First-principles data

At the DFT-PBEsol level, hexagonal CaO (calcium oxide) (P6₃/mmc, #194) (-0.75% (0001) biaxial strain) shows an energy relative to the unstrained structure of 1.319 meV/atom and an average in-plane stress (tensile positive) of -2.111 GPa.
According to DFT-PBEsol, tetragonal ordered Ca₀.₂₅Sr₀.₇₅S (P4/mmm, #123) ((100) plane strained biaxially by +3%, remaining dimensions unchanged) has an energy relative to the unstrained structure of 17.65 meV/atom and an average in-plane stress (tensile positive) of 3.441 GPa.
According to rev-vdW-DF2, orthorhombic SiC (silicon carbide) (Cmmm, #65) (+1.6% (001) biaxial strain) has an energy relative to the unstrained structure of 6.017 meV/atom and an average in-plane stress (tensile positive) of 4.096 GPa.
According to PET-OMAD-S (machine-learned potential), layered hexagonal MgMoN₂ (+2% strain applied along the [0001] axis) has an energy relative to the unstrained structure of 5.565 meV/atom and a tension-positive uniaxial stress of 9.270 GPa.
According to PET-MAD-S 1.6 (machine-learned potential), trigonal ordered Cs₁.₅Na₀.₅Mo₀.₅W₀.₅O₄ (P3m1, #156) ((0001) plane strained biaxially by +1%, remaining dimensions unchanged) has an energy relative to the unstrained structure of 0.856 meV/atom and an average in-plane stress (tensile positive) of 0.653 GPa.
At the DFT-r2SCAN level, rhombohedral Cd₅Mg₂STe₆ (R3m, #160) (+1.2% (0001) biaxial strain) shows an energy relative to the unstrained structure of 2.148 meV/atom and an average in-plane stress (tensile positive) of 0.850 GPa.
According to DFT-PBEsol, rhombohedral Ga₂Mg₃O₆ (R3m, #160) (-0.8% (0001) biaxial strain) has an energy relative to the unstrained structure of 1.337 meV/atom and an average in-plane stress (tensile positive) of -2.437 GPa.
At the CHGNet 0.3.0 (machine-learned potential) level, Sr4ZrPb3O12 (P-1) (+1.6% biaxial strain in the (010) plane) shows an energy relative to the unstrained structure of 3.281 meV/atom and an average in-plane stress (tensile positive) of 2.159 GPa.
At the MACE-MPA-0+D3(BJ) (machine-learned potential) level, monoclinic CdO₅SiSn (C2/c, #15) (-2.4% strain applied along the [001] axis) shows an energy relative to the unstrained structure of 4.026 meV/atom and a tension-positive uniaxial stress of -4.411 GPa.
At the r2SCAN+SOC level, delafossite CuO₂Y (R3̄m, #166) (-1% (112̄0) biaxial strain) shows an energy relative to the unstrained structure of 2.558 meV/atom and an average in-plane stress (tensile positive) of -2.695 GPa.
At the DFT-PBEsol level, rhombohedral TeO₃ (tellurium trioxide) (R3̄c, #167) (-1% (0001) biaxial strain) shows an energy relative to the unstrained structure of 1.256 meV/atom and an average in-plane stress (tensile positive) of -1.363 GPa.
At the N12 level, rhombohedral ordered CdSe₀.₆Te₀.₄ (R3m, #160) (-0.75% strain applied along the [0001] axis) shows an energy relative to the unstrained structure of 0.405 meV/atom and a tension-positive uniaxial stress of -0.426 GPa.